DFT results

[HSE] LiBr, thin film exposing the (11-20) face, roughly 8 angstroms thick: ionization energy = 8.00 eV
[HSE] RuRh2Pt in I-4m2, No. 119, point defect Pt_Rh⁰ (site 1 of 2), 32-atom simulation cell, with respect to the elemental phases (remark: doubtful: it includes the strain energy of another functional's geometry): formation energy = -0.15 eV
[LDA] MnFe2Ni3 in P4/nmm, (100) surface, 7.0 Å film: work function = 4.54 eV
[MGGAC] AgGaS2 in Pmn21, No. 31, (100)-oriented surface, film 3.9 angstroms in thickness: ionization energy = 6.03 eV
[HSE12s] LaNiO6I in P312, (11-20) surface, 7.8 Å film: calculated band gap = 2.15 eV
[r2SCAN+D3(BJ)] NbNi2Te2Se in P21/m, No. 11, nanosheet, 1L nanosheet: mean distance to the nearest neighbour = 2.484 Å, height between the outermost atoms = 3.822 Å, lattice constant a = 3.534 Å, lattice constant b = 10.72 Å
[TM] RuIr2NiAl4 in P4mm: density of states within about 0.4 eV of the Fermi level = 0.261 states/eV per atom
[GGA-PBEsol] ilmenite-type NaMnCl3, (10-11)-oriented surface, film 10.8 angstroms in thickness: electron affinity = 3.37 eV